{"formula": "SiO2(101) (α-cristobalite, 4.9 Si–CH3 nm⁻²)", "case": "C atom (in C4F6; bonded to F and 2 C, and to Si of the surface) of reacted hexafluorobutadiene (turned into C5H3F6 (with CH3 from the slab, on Si)), at a coverage of 0.61/nm²", "xc": "r²SCAN on r²SCAN+rVV10 geometries", "remark": "other products may be lower", "ground-state Bader charge of C [e]": 0.03, "final-state Bader charge of C, including the core-hole charge [e]": -0.62, "change in adsorbate Bader electron population from the ground state to the core-hole state (overestimates electron transfer)": 0.35}